rev-vdW-DF2 run on the reaction CCHCHCO* → CCHCHC* + O* on Ir(100) finished: r(C···O) of the scissile bond in the transition structure = 2.13 Å, magnitude of the imaginary frequency at the transition state in the rigid-slab approximation = 297 cm^-1, transition-state net Bader charge of the adsorbate = -1.14 e, zero-point energy correction to the forward activation energy = -0.07 eV
DFT-r2SCAN run on Ag diffusion along the coincidence interface of Cu(111) with N-terminated TiN(111), matched at 4:3 surface cells, rotated by 30°, TiN strained by -2.4% and -2.4% (remark: this method missed its lab check; an idealized interface) finished: Q ∥ [-101] (incl. any defect formation) = 0.92 eV, Q ∥ [1-21] (incl. any defect formation) = 0.92 eV, change in diffusion activation energy from bulk to boundary (direction of lowest activation energy) = -0.87 eV, difference between grain-boundary and bulk activation energies plus segregation energy (lowest-barrier direction) = -0.89 eV
optB86b-vdW on r²SCAN geometries run on Re (space group P63/mmc), dissolved Sb (remark: the same calculation in r2SCAN missed its lab check on differences between solutes) finished: activation energy for vacancy-mediated diffusion at equilibrium, referenced to the most stable site = 4.73 eV
DFT-r2SCAN run on Si0.5Ge0.5(100)-(2×1):Cl surface with one Cl bonded to each dimer atom, one impact of a neutral 35 eV Ar atom, incident along the normal, aimed at a point 0.1 Å from the highest atom, which is Cl, on a line that passes 0.10 Å from Cl 2.0 Å above the top and 0.75 Å from Ge at the top, slab at 0 K (remark: not checked against measurements; a longer run might end differently; one trajectory, not a mean) finished: E(relaxed slab) + E(departed species at rest) − E(initial slab) − E(free projectile) = 5.31 eV